[r2SCAN+rVV10] FeSeS (Pbca): elastic shear modulus = 120 GPa, E-modulus = 281 GPa
[r2SCAN] Bi2MnTiO6 (R3): elastic shear modulus = 25 GPa, E-modulus = 68 GPa
[r2SCAN] Li2Zr3N4 (R-3m): elastic shear modulus = 135 GPa, E-modulus = 324 GPa
[r2SCAN] Ti2MoC2 (C2/m): elastic shear modulus = 99 GPa, E-modulus = 254 GPa
[r2SCAN] TcAlGe (P4/nmm): elastic shear modulus = 148 GPa, E-modulus = 351 GPa
[PBEsol] PaTcGe (Pnma): elastic shear modulus = 53 GPa, E-modulus = 144 GPa
[r2SCAN] CuPt-ordered Ga2AsP: elastic shear modulus = 52 GPa, E-modulus = 129 GPa
[r2SCAN+U] CrSnRuO6 (P42nm): elastic shear modulus = 96 GPa, E-modulus = 251 GPa